- Si$_{2}$GeO$_{6}$ in C222, +1% biaxial strain parallel to (001): PBE (remark: doubtful) reciprocal of the direction-averaged inverse hole effective mass 2.857 m₀
- La$_{2}$S$_{2}$Te in I4/mmm, P = 2 GPa: PBEsol reciprocal of the direction-averaged inverse hole effective mass 0.327 m₀
- yttrium indium nitride (Y$_{5}$InN$_{6}$) in C2/m: PBEsol reciprocal of the direction-averaged inverse hole effective mass 0.450 m₀
- perovskite magnesium metagermanate in Pnma, +0.5% biaxial strain parallel to (001): LDA (remark: doubtful) reciprocal of the direction-averaged inverse hole effective mass 1.752 m₀
- SnGeSi2O8 in Pmmm, +3% biaxial strain in the (001) plane: PW91 reciprocal of the direction-averaged inverse hole effective mass 1.528 m₀
- yttrium gallium oxide (YGaO$_{3}$) in C2/m: PBEsol (remark: doubtful) reciprocal of the direction-averaged inverse hole effective mass 1.938 m₀
- potassium tantalum niobium oxide (K$_{2}$TaNbO$_{6}$) in Pm, (001) biaxial strain, ε$_{∥}$ = -4.5%, ε$_{⊥}$ = 0: PBEsol (remark: doubtful) reciprocal of the direction-averaged inverse hole effective mass 1.374 m₀
- lithium gallium sulfide in P3m1: PBE (remark: doubtful) reciprocal of the direction-averaged inverse hole effective mass 0.897 m₀